Calculations on a free-standing (110) film of 8 cation layers cut from monoclinic (P21/c) Hf0.5Zr0.5O2 (Hf and Zr in alternate planes, in-plane lattice relaxed, with areas as cut, bare) with r²SCAN on r²SCAN+rVV10 geometries (remark: not checked against measurements) yield a γ<sub>surf</sub> (mean of both faces) of 1.53 J/m², a total energy relative to the bulk m-phase (P21/c) of 457.7 meV per cation, a parent-crystal ΔE vs. bulk monoclinic (P21/c) of 0.3 meV per cation and a magnitude of the vacuum-level offset between the two faces of 0.02 eV.

Calculations on an M-phase (P21/c) HfO<sub>2</sub> (011) film with 8 layers of metal ions and vacuum on both sides (with 1 × (O replaced by NH) on each face per 37 Å² cell) with PBEsol on r²SCAN+rVV10 geometries (remark: not checked against measurements) yield a γ<sub>surf</sub> (mean of both faces, relative to the crystal and free NH3 and H2O at 0 K) of 2.03 J/m², a ΔE vs. bulk m-phase (P21/c) and free NH<sub>3</sub> and H<sub>2</sub>O at 0 K of 590.9 meV per cation and a substitution energy relative to the clean slab, per O replaced by NH, with NH<sub>3</sub> as reactant and H<sub>2</sub>O as by-product (negative if exothermic) of 0.925 eV.

With LDA on r²SCAN+rVV10 geometries, we obtain for a free-standing (111) slab of cubic (Fm-3m) ZrO<sub>2</sub> with 8 cation layers (bare, held to its symmetry) (remark: not checked against measurements; keeps its phase only while its symmetry is held) a γ<sub>surf</sub> (mean of both faces) of 1.26 J/m², a total energy relative to the bulk m-phase (P21/c) of 315.3 meV per cation and a magnitude of the vacuum-level offset between the two faces of 0.00 eV.